{"formula": "orthorhombic MnFeHfN3", "sg": "Cmc2_1", "xc": "DFT-r2SCAN", "ΔEf [eV per atom]": -0.92}
{"formula": "tetragonal DyPtAu", "sg": "I4mm", "xc": "DFT-r2SCAN", "ΔEf [eV per atom]": -1.04}
{"formula": "monoclinic Cu2IrO5", "sg": "C2/c", "xc": "DFT-r2SCAN", "ΔEf [eV per atom]": -0.71}
{"formula": "orthorhombic Mn3Ni2Be20Al5", "sg": "Cmc2_1", "xc": "DFT-r2SCAN", "ΔEf [eV per atom]": -0.25}
{"formula": "trigonal ScZr4Ti3Fe16", "sg": "P3m1", "xc": "DFT-r2SCAN", "ΔEf [eV per atom]": -0.20}
{"formula": "orthorhombic Y2Ru2Al", "sg": "Immm", "xc": "DFT-r2SCAN", "ΔEf [eV per atom]": -0.51}
{"formula": "monoclinic Nb7Ge", "sg": "P2_1/m", "xc": "DFT-r2SCAN", "ΔEf [eV per atom]": -0.18}
{"formula": "monoclinic PtIn2GeS5", "sg": "C2/m", "xc": "r2SCAN+rVV10", "ΔEf [eV per atom]": -0.57}
{"formula": "Au6AlSi", "sg": "C2", "xc": "DFT-r2SCAN", "ΔEf [eV per atom]": -0.11}
{"formula": "orthorhombic In2GeS5", "sg": "Fddd", "xc": "r2SCAN+rVV10", "ΔEf [eV per atom]": -0.62}
{"formula": "rhombohedral LaAl4Si3", "sg": "R-3m", "xc": "DFT-r2SCAN", "ΔEf [eV per atom]": -0.20}
{"formula": "monoclinic In2RuO5", "sg": "C2/m", "xc": "DFT-r2SCAN", "ΔEf [eV per atom]": -1.53}